DFT (PBEsol) gives Re3B4 (space group P63/mmc) a rigidity modulus of 264 GPa and an elastic modulus (E) of 637 GPa.
r2SCAN+rVV10 predicts that OsTe2 (space group Pnnm) has a rigidity modulus of 87 GPa and an elastic modulus (E) of 215 GPa.
DFT (r2SCAN) predicts that orthorhombic Ni2Ta3Ti (space group Fmm2) has a rigidity modulus of 62.4 GPa and an elastic modulus (E) of 170 GPa.
r2SCAN+rVV10 predicts that triclinic Ag3FS (space group P-1) has a rigidity modulus of 11 GPa and an elastic modulus (E) of 32 GPa.